Simulation summary

With LAK on r2SCAN geometries, we obtain for an O atom (bonded to 2 Ga and 1 Zn; 2.84 Å from the defect) at an O vacancy holding one H (charge +1; as H on metal; the missing O was bonded to 1 In, 1 Ga and 2 Zn; nearest metals Ga at 1.9 Å, Zn at 2.1 Å, Zn at 2.5 Å, In at 2.6 Å and Ga at 3.5 Å) in a-InGaZnO₄ cooled at a rate of 3 × 10¹² K/s (remark: such values missed their lab check; a learned potential made the glass) a ¹⁷O QCC (C_Q) of 3.71 MHz.